DFT results

Crystal, Symmetry, System, Theory, Remark, Result
AlAsIn2P2, "Cm, #8", -, vdW-DF3-opt1, doubtful: it includes the strain energy of another functional's geometry, formation energy from the elements -0.31 eV atom⁻¹
Al2NP, "P-4m2, #115", -, PET-OMat-S (machine-learned potential), -, formation energy from the elements -0.80 eV atom⁻¹
ordered Mg0.8Zn0.2O, "Immm, #71", "(010)-plane biaxial strain: -3%, cell clamped out of plane", DD-PBE0, -, theoretical bandgap 6.91 eV
Ag4Si, "I-42m, #121", -, LDA, -, "near-Fermi-level density of states (DOS, window half-width ≈ 0.2 eV) 0.123 states/eV per atom"
As2B4PSb, "R3m, #160", +1% (11-20) biaxial strain, GFN1-xTB (tight binding), without LO-TO splitting, top zone-centre optical mode 747 cm-1
ordered Ga0.5Al0.5As, "Cm, #8", -, HISS, -, theoretical bandgap 2.06 eV
CsRbS, "P4/nmm, #129", -, HSE06, -, volume 40.4 Å³ per atom
VW2, "C2/m, #12", -, AM05, -, theoretical bandgap 0.00 eV
CClN, "Pmmn, #59", P = 1.5 GPa, PET-OMAD-S+D3(BJ) (machine-learned potential), -, lowest zone-center optical phonon frequency (negative if imaginary) 87.41 cm-1
Hf2Co, I4/mcm, -, PBEsol, -, formation energy from the elements -0.31 eV atom⁻¹
CuHfMoZr, "F-43m, #216", lattice fixed to that of HfZrMoIr, PBEsol, without LO-TO splitting, top zone-centre optical mode 197 cm-1
GeHfTe, "P4/nmm, #129", -, PBEsol, -, lowest zone-center optical phonon frequency (negative if imaginary) 77.32 cm-1
BeTe2Zn, "P-4m2, #115", under uniaxial strain of -1.6% in the [110] direction, PBEsol, -, "strain energy 1.071 meV atom⁻¹; σ (uniaxial, tension positive) -0.869 GPa"
ClFeLiO6, "P312, #149", -, PBEsol, -, largest atomic spin magnetic moment 1.558 μB
AgAs3Cu2Sr3, "R32, #155", -, r²SCAN+D3(BJ), -, formation energy from the elements -0.91 eV atom⁻¹
ordered Cs0.5Rb0.5GaS2, "C2, #5", -, r2SCAN, -, calculated density 3.322 g/cm3; average nearest-neighbor distance 2.618 Å; a 7.474 Å; cell length b 12.01 Å; c 5.902 Å; angle between the a and c axes of the conventional cell 113.5 degrees